crystal, space group, system, theory, result
RuHf3Pb4O12, P4/mmm, -, SevenNet-0 (machine-learned potential), formation energy -2.16 eV/atom
V8Ge, I4/mmm, -, GGA-PBEsol, bulk modulus 194 GPa
MnPt6In, P4/mmm, -, MS2, magnetic moment 0.53 μB/atom
VTi3O8, Immm, +1.5% biaxial strain in the (100) plane, GGA-PBEsol, volume 10.4 Å³/atom
CF2OS, P21/c, -0.75% biaxial strain in the (010) plane, rVV10, "energy relative to the unstrained cell 0.141 meV/atom; mean in-plane stress, positive in tension -0.198 GPa"
NiMnFe8, P3m1, -, GGA-PBEsol, volume 9.9 Å³/atom
Pd3Ni, Cmmm, on the lattice of PtPd3, HSE, calculated band gap 0.00 eV
Ni3Pt2Pd3, R3m, spins ferromagnetic, GGA-PBEsol, magnetic moment 0.45 μB/atom